HSE06 on r²SCAN geometries run on low-density a-InGaZnO4 model with ρ = 5.24 g·cm⁻³, Zn atom (bonded to 4 O at 1.93 to 2.01 Å), defect-free quenched configuration #8 (remark: such values missed their lab check; a learned potential made the glass) finished: nuclear quadrupole coupling constant C_Q of ⁶⁷Zn = -21.8 MHz
LAK on r²SCAN geometries run on In-Ga-Zn oxide (amorphous, 1:1:2 metal atomic ratio), Zn atom (bonded to 4 O at 1.91 to 2.02 Å), defect-free quenched configuration #5 (remark: such values missed their lab check; a learned potential made the glass) finished: nuclear quadrupole coupling constant C_Q of ⁶⁷Zn = 17.5 MHz
DFT (r2SCAN) run on amorphous In-Zn-O with In:Zn = 1:3, Zn atom (neighbours O at 1.94, 1.97, 1.98 and 2.11 Å; nearest metal Zn at 2.80 Å; 2.64 Å from the defect) at an O vacancy (charge +2; the missing O was bonded to 2 In and 2 Zn; nearest metals In at 2.1 Å, Zn at 2.6 Å, Zn at 2.6 Å, In at 2.7 Å and Zn at 3.2 Å) (remark: such values missed their lab check; a learned potential made the glass; includes a lasting rearrangement of the glass; the sign means little, as η is near 1) finished: nuclear quadrupole coupling constant C_Q of ⁶⁷Zn = -14.5 MHz, quadrupolar asymmetry = 0.99
HSE06 on r²SCAN geometries run on In-Ga-Zn oxide (amorphous, 1:3:6 metal atomic ratio), Zn atom (bonded to 4 O; to 5 O without the defect; 2.58 Å from the defect) at an O vacancy holding one H (charge -1; as H on metal; the missing O was bonded to 2 Ga and 2 Zn; nearest metals Ga at 1.3 Å, Zn at 1.8 Å, Zn at 2.0 Å, Zn at 3.1 Å and Ga at 3.6 Å) (remark: such values missed their lab check; a learned potential made the glass; metals trap two of the electrons, and in HSE06 such forms are almost never as stable as charge +1; includes a lasting rearrangement of the glass) finished: nuclear quadrupole coupling constant C_Q of ⁶⁷Zn = 30.1 MHz